First-principles data

## surface obtained by adding 6.8 HF units per nm² to clean Si(100) with p(2×2) dimer buckling, recoil ejection of F from the surface, kick along the outward normal to the F atom, which has 1 F-Si bond to the surface and is outermost, 1.18 nm² cell at 0 K, one trajectory after a recoil of 8.629 eV
r²SCAN molecular dynamics results
outward normal displacement of F at t = 5.96 fs: 0.54 Å
outward normal displacement of F at t = 12.88 fs: 1.06 Å
outward normal displacement of F at t = 21.25 fs: 1.58 Å
outward normal displacement of F at t = 30.25 fs: 2.03 Å
outward normal displacement of F at t = 42.25 fs: 2.52 Å
outward normal displacement of F at t = 57.25 fs: 3.02 Å